First-principles data

crystal & system & method & remark & E°_red (vs. SHE) [V] \\
\hline
aqueous half-reaction [V(H2O)6]³⁺ + e⁻ ⇌ [V(H2O)6]²⁺ & - & PBE0-D3(BJ)/SMD//B3LYP-D4 with no outer waters and a literature proton hydration energy & the same calculation in ωB97M-V/SMD missed its lab check; the method's mean absolute error on like measurements is 0.38 V & 0.57 \\
the aqueous half-reaction [Te(OH)6] + 2 e⁻ ⇌ [TeO2(OH)2]²⁻ + 2 H2O & - & PBE0-D3(BJ)/SMD//B3LYP-D4 with 12 explicit outer waters & the method's mean absolute error on like measurements is 0.19 V & 0.51 \\
the aqueous half-reaction [Co(NH3)5(H2O)]³⁺ + e⁻ ⇌ [Co(NH3)5(H2O)]²⁺ & - & PBE0-D3(BJ)/SMD//B3LYP-D4 with no outer waters and a literature proton hydration energy & the same calculation in ωB97M-V/SMD missed its lab check; the method's mean absolute error on like measurements is 0.38 V & 0.90 \\
the aqueous half-reaction [Cu(C5H5N)(H2O)4]²⁺ + e⁻ ⇌ [Cu(C5H5N)(H2O)2]⁺ + 2 H2O & ligand, in any protonation state: pyridine & ωB97M-V/SMD//B3LYP-D4 with 12 explicit outer waters & the method's mean absolute error on like measurements is 0.19 V & 0.15 \\
aqueous half-reaction [Fe(OH)4]⁻ + H⁺ + e⁻ ⇌ [Fe(OH)3(H2O)]⁻ & - & ωB97M-V/C-PCM//B3LYP-D4 with no outer waters & the same calculation in ωB97M-V/SMD missed its lab check & -0.03 \\
aqueous half-reaction [MnO4]⁻ + H⁺ + e⁻ ⇌ [MnO3(OH)]⁻ & - & ωB97M-V/C-PCM//B3LYP-D4 with no outer waters & the same calculation in ωB97M-V/SMD missed its lab check & 1.62 \\
aqueous half-reaction [SnCl2(H2O)4]²⁺ + 2 e⁻ ⇌ [SnCl2(H2O)2] + 2 H2O & - & DLPNO-CCSD(T)/CBS//B3LYP-D4 plus ωB97M-V/SMD solvation with no outer waters and a literature proton hydration energy & the same calculation in ωB97M-V/SMD missed its lab check; the method's mean absolute error on like measurements is 0.29 V & 0.84 \\
aqueous half-reaction [Cu(OH)2(H2O)3] + H⁺ + e⁻ ⇌ [Cu(OH)(H2O)] + 3 H2O & - & PBE0-D3(BJ)/SMD//B3LYP-D4 with no outer waters & the same calculation in ωB97M-V/SMD missed its lab check; the method's mean absolute error on like measurements is 0.38 V & 1.01 \\
aqueous half-reaction [SeO2(OH)2] + 2 e⁻ ⇌ [SeO3]²⁻ + H2O & - & ωB97M-V/SMD//B3LYP-D4 with 12 explicit outer waters & the method's mean absolute error on like measurements is 0.19 V; a structure keeps a stray imaginary mode; a species often fell apart among outer waters & 0.73 \\
aqueous half-reaction [Ce(OH)4(H2O)2] + H⁺ + e⁻ ⇌ [Ce(OH)3(H2O)3] & - & r2SCAN-D4/SMD//B3LYP-D4 with no outer waters & the same calculation in ωB97M-V/SMD missed its lab check; the method's mean absolute error on like measurements is 0.26 V; Ce's f orbital was held fixed, which can move it by several kJ/mol & -0.04 \\
the aqueous half-reaction [SbF2(OH)4]⁻ + 2 H⁺ + 2 e⁻ ⇌ [SbF2(OH)2]⁻ + 2 H2O & - & PBE0-D3(BJ)/SMD//B3LYP-D4 with 12 explicit outer waters & the method's mean absolute error on like measurements is 0.19 V & 0.56 \\
aqueous [Mo(OH)3(H2O)3]⁺/[Mo(OH)3(H2O)3] redox couple & - & r2SCAN-D4/SMD//B3LYP-D4 with 12 explicit outer waters & the method's mean absolute error on like measurements is 0.30 V & -0.66 \\
aqueous half-reaction [VO(OH)(H2O)4]²⁺ + H⁺ + e⁻ ⇌ [VO(H2O)5]²⁺ & - & ωB97M-V/SMD//B3LYP-D4 with 12 explicit outer waters & the method's mean absolute error on like measurements is 0.19 V; a structure keeps a stray imaginary mode & 1.53 \\
aqueous half-reaction [Ge(OH)3(H2O)2]⁺ + 2 H⁺ + 2 e⁻ ⇌ [Ge(OH)(H2O)2]⁺ + 2 H2O & - & ωB97M-V/SMD//B3LYP-D4 with 12 explicit outer waters & the method's mean absolute error on like measurements is 0.19 V & -0.22 \\
the aqueous half-reaction [Co(H2O)6]³⁺ + e⁻ ⇌ [Co(H2O)6]²⁺ & - & r2SCAN-D4/SMD//B3LYP-D4 with no outer waters and a literature proton hydration energy & the same calculation in ωB97M-V/SMD missed its lab check; the method's mean absolute error on like measurements is 0.26 V & 2.07 \\
aqueous half-reaction [Cu(C5H7O2)(H2O)4]⁺ + e⁻ ⇌ [Cu(C5H7O2)(H2O)] + 3 H2O & ligand, in any protonation state: acetylacetonate & ωB97M-V/SMD//B3LYP-D4 with 12 explicit outer waters & the method's mean absolute error on like measurements is 0.19 V & -0.15 \\
aqueous half-reaction [Pt(OH)4(H2O)2] + 2 H⁺ + 2 e⁻ ⇌ [Pt(OH)2(H2O)2] + 2 H2O & - & DLPNO-CCSD(T)/CBS//B3LYP-D4 plus ωB97M-V/SMD solvation with no outer waters & the same calculation in ωB97M-V/SMD missed its lab check; the method's mean absolute error on like measurements is 0.29 V & 1.04 \\
aqueous half-reaction [Cu(OH)3(H2O)] + e⁻ ⇌ [Cu(OH)3(H2O)]⁻ & - & LC-ωPBE-D3(BJ)/SMD//B3LYP-D4 with no outer waters and a literature proton hydration energy & the same calculation in ωB97M-V/SMD missed its lab check; the method's mean absolute error on like measurements is 0.44 V & 1.30 \\
aqueous half-reaction [Co(NO3)(H2O)5]²⁺ + e⁻ ⇌ [Co(NO3)(H2O)5]⁺ & ligand, in any protonation state: nitrate & ωB97M-V/SMD//B3LYP-D4 with no outer waters and a literature proton hydration energy & this method missed its lab check; the method's mean absolute error on like measurements is 0.49 V & 2.69 \\
aqueous half-reaction [Cu(C2H7NO)2(H2O)2]²⁺ + e⁻ ⇌ [Cu(C2H7NO)2]⁺ + 2 H2O & ligand, in any protonation state: ethanolamine & LC-ωPBE-D3(BJ)/SMD//B3LYP-D4 with no outer waters and a literature proton hydration energy & the same calculation in ωB97M-V/SMD missed its lab check; the method's mean absolute error on like measurements is 0.44 V & 0.53 \\
aqueous half-reaction [TiCl(H2O)5]³⁺ + e⁻ ⇌ [TiCl(H2O)5]²⁺ & - & ωB97M-V/SMD//B3LYP-D4 with 12 explicit outer waters & the method's mean absolute error on like measurements is 0.19 V & 0.88 \\
aqueous half-reaction [Ru(C2H8N2)(H2O)4]³⁺ + e⁻ ⇌ [Ru(C2H8N2)(H2O)4]²⁺ & ligand, in any protonation state: ethylenediamine & r2SCAN-D4/SMD//B3LYP-D4 with 12 explicit outer waters & the method's mean absolute error on like measurements is 0.30 V & -0.34 \\
aqueous [VOCl2(H2O)3]⁺/[VOCl2(H2O)3] redox couple & - & r2SCAN-D4/SMD//B3LYP-D4 with no outer waters and a literature proton hydration energy & the same calculation in ωB97M-V/SMD missed its lab check; the method's mean absolute error on like measurements is 0.26 V & 1.43 \\
aqueous [Fe(OH)2(H2O)4]⁺/[Fe(OH)2(H2O)4] redox couple & - & ωB97M-V/SMD//B3LYP-D4 with 12 explicit outer waters & the method's mean absolute error on like measurements is 0.19 V & 0.33 \\